Computed values

Sr₃Ga₂ [No. 15]
functional: DFT-r2SCAN
absorption of a small sphere in water (400 to 700 nm): 30 μm²/μm³
absorption of a small sphere in water (700 to 1350 nm): 6.2 μm²/μm³

Lu₂FeGa₈ [No. 123]
functional: DFT-r2SCAN
log moment slope with log volume: 1.80
hydrostatic bulk modulus: 82.4 GPa